DFT results

formula & case & method & remark & result \\
\hline
Zr(NEtMe)4 adsorbed on bare cubic TaN(100), distorted & coverage 0.65 per nm², intact & rev-vdW-DF2 & the thin slab distorts; the surface is metastable, as it has a lower form & shortest bond from adsorbate Zr to surface N 2.13 Å \\
Zr(NEtMe)4 adsorbed on bare TiN(100) & molecular adsorption, coverage 0.56 nm⁻² & vdW-DF2 & - & shortest bond from adsorbate Zr to surface N 2.41 Å \\
ZrCl$_{4}$/a-Si$_{2}$N$_{2}$O (surface groups per nm²: 1.7 NH$_{2}$, 3.4 OH, 3.4 NH) & molecular adsorption, coverage 0.85 nm⁻² & r2SCAN+rVV10 & one small patch, and a learned potential made the glass; the surface is metastable, as it has a lower form & shortest bond from adsorbate Zr to surface N 2.42 Å; shortest hydrogen bond (O-H···Cl, from the surface's H to the acceptor) 2.28 Å; largest change in Zr-Cl bond length on adsorption 0.130 Å \\